With PBEsol, we obtain for the band of the torsion of OH bonded to Hf (one mode per cell) at the reacting site before the step Hf-O-H* + ZnEt2 → Hf-O-ZnEt* + C2H6 (earlier: HfCl4 binds at O-H and loses Cl as HCl, then H2O replaces the grafted group's Cl with OH, releasing HCl (three times)) on α-cristobalite SiO2(101) surface with 4.9 single silanol groups per nm² (simulation cell of 1.6 nm²) (remark: not checked against measurements; less sure, as it couples to atoms that were held) an absolute IR intensity A per cell (E-field perpendicular to the surface) of 13 km/mol.